## auricupride (AuCu3), Be-on-Au substitution, 1 in 8
DFT-PBEsol results
remark: doubtful
density of states within about 0.4 eV of the Fermi energy: 0.310 states/eV per atom

## Ir3Y5 (Cc), Ca-on-Y substitution (5-fold site), 1 in 20
hybrid DFT (HSE06) results
density of states within about 0.4 eV of the Fermi energy: 0.505 states/eV per atom

## HfNi2Si2 (I4/mmm), Na-on-Hf substitution, 1 in 5
vdW-DF2 results
density of states within about 0.4 eV of the Fermi energy: 0.595 states/eV per atom

## C2Si11Sn3 (P3m1), P-on-Si substitution (site 10 of 11), 2.27% P
DFT-PBEsol results
remark: doubtful: the cells may differ in a second way, such as a distortion that only some of them made, so their differences needn't come from the stated change
density of states within about 0.4 eV of the Fermi energy: 0.175 states/eV per atom

## Ta4Ir4Al7Pb (I4/mmm), middle pair
MS-B86bl results
density of states within about 0.4 eV of the Fermi energy: 0.356 states/eV per atom

## As2C2Hf3V (P3m1)
HISS results
density of states within about 0.4 eV of the Fermi energy: 0.315 states/eV per atom

## Ba2CuF2O2 (I4/mmm)
hybrid DFT (HSE06) results
density of states within about 0.4 eV of the Fermi energy: 0.091 states/eV per atom

## CuHfInNi (P-3m1)
DFT (r2SCAN) results
density of states within about 0.4 eV of the Fermi energy: 0.478 states/eV per atom

## 1T-ZrTe2 (P-3m1)
r2SCAN-L results
density of states within about 0.4 eV of the Fermi energy: 0.284 states/eV per atom

## Ge7Ru3 (Im-3m), neutral missing Ge atom (4-fold site), 40-atom cell
DFT (LDA) results
density of states within about 0.4 eV of the Fermi energy: 0.486 states/eV per atom

## Ga5IrZr (P4/mmm), Ta-on-Zr substitution, 1 in 4
vdW-DF2 results
density of states within about 0.4 eV of the Fermi energy: 0.412 states/eV per atom

## CrGeO4 (I41md)
DFT (r2SCAN) results
density of states within about 0.4 eV of the Fermi energy: 0.159 states/eV per atom
spin polarization around the Fermi energy: 99.05 %
maximum local spin moment: 1.899 μ_B

## Co4MoTi5 (P4/mmm), Hf-on-Ti substitution (site 2 of 3), 1 in 20
DFT-PBEsol results
density of states within about 0.4 eV of the Fermi energy: 1.055 states/eV per atom

## CoMoRu5Ta (I4mm)
DFT (LDA) results
density of states within about 0.4 eV of the Fermi energy: 1.038 states/eV per atom

## Ir4Mg3Ta (P4/mmm)
DFT (r2SCAN) results
density of states within about 0.4 eV of the Fermi energy: 0.234 states/eV per atom

## MgAgAs-type ErPdSb, Ir-on-Pd substitution, 1 in 8
hybrid DFT (HSE06) results
remark: doubtful
density of states within about 0.4 eV of the Fermi energy: 0.156 states/eV per atom